## amorphous In-Ga-Zn-O (In:Ga:Zn = 1:1:2), O atom (bonded to 1 In, 2 Ga and 1 Zn; 3.15 Å from the defect) at interstitial H (charge -1; as H on metal; nearest metals Zn at 1.7 Å, Zn at 1.7 Å, Ga at 2.5 Å, Zn at 3.0 Å and Ga at 3.2 Å)
HSE06 on r²SCAN geometries results
remark: such values missed their lab check; a learned potential made the glass; usually not the lowest form at this charge
¹⁷O NMR quadrupolar coupling parameter C_Q: -2.72 MHz

## Ru(0001) with a quarter monolayer of atomic oxygen adsorbed at hcp hollows in a (2×2) arrangement, Al atom (bonded to 3 Cl, and to O of the surface) of intact adsorbed AlCl3, adsorbate coverage of 0.99 per nm²
r²SCAN ΔSCF on r²SCAN+rVV10 geometries results
remark: its lab check passed, but had no case like this; its calibration, in a metal, may not carry over
BE(Al 2p3/2) relative to the Fermi edge with single-line experimental calibration: 74.42 eV

## GaN(0001) covered by 3/4 ML NH2 + 1/4 ML NH3 at Ga atop sites, band of the N-H stretch of hydrogen-bonded NH3 bonded to Ga (mixed with the N-H stretch of hydrogen-bonded NH2 bonded to Ga; the highest in wavenumber of 3 such; 3 modes per cell), 1.0 nm² surface cell
r²SCAN+rVV10 results
remark: the slab has an unscreened polarization field
lowest harmonic frequency in the band: 3348 cm^-1
harmonic wave number of the uppermost mode in the band: 3353 cm^-1

## AlN(10-10), with one NH2 on each top Al and one H on each top N, band of the bend of NH bonded to Al and Hf (the higher in wavenumber of 2 such; one mode per cell) at the reacting site after the step N-H* + Hf(NEtMe)4 → N-Hf(NEtMe)3* + HNEtMe, 0.9 nm² cell
DFT (PBEsol) results
remark: not checked against measurements; the product may have lower forms
IR band intensity per simulation cell (electric field along the surface normal): 65 km/mol